When HfSe₃Te₃Zr₂ in P3m1 (at p = 1.5 GPa) is calculated with rev-vdW-DF2, the volume is 26.8 Å³ per atom.

When Ag₅Hf₆Zn in Cmm2 is calculated with N12, the density of states within about 0.4 eV of the Fermi level is 0.497 states/eV per atom.

We ran HSE06 on GeTa₂W₃ in R3̄m and found that its volume is 16.7 Å³ per atom.

When L12 NiPt₃ in Pm3̄m is calculated with PBEsol, the lowest optical phonon at the zone centre (negative if imaginary) is 123.4 cm⁻¹.

When PbS₂Se₂Zn₃ in Pm is calculated with r2SCAN, the mean electron effective mass is 0.50 electron masses.

When Zr2S4Br3Cl in P1 is calculated with r²SCAN+D3(BJ), the volume is 25.8 Å³ per atom.

We ran rVV10 on OSSb₂Se in C2/m and found that its bulk modulus is 29 GPa.

We ran rev-vdW-DF2 on Y2ZrP3 in I4/mmm (+1% biaxial strain in the (001) plane) and found that its density of states within about 0.2 eV of the Fermi level is 0.270 states/eV per atom, its energy relative to the unstrained cell is 3.424 meV/atom and its mean in-plane stress, positive in tension is 2.641 GPa.

We ran MACE-MPA-0 (machine-learned potential) on YVOSe2 in C2/m (at 2.5 GPa) and found that its lowest optical phonon at the zone centre (negative if imaginary) is 68.70 cm⁻¹.

We ran AM05 on Ga2Al2PAs3 in Pmm2 and found that its computed band gap is 1.15 eV.

When LuRu₂ in Fd3̄m is calculated with PBEsol, the volume is 16.7 Å³ per atom.

When Br₄I₂K₂LiSc in I4/m (under biaxial strain of -0.75% in the (110) plane) is calculated with PBEsol, the volume is 30.6 Å³ per atom.